Simulation summary

1. Ag8Ge (space group I4/mmm): HSE06 hybrid DFT volume 17.7 Å³/atom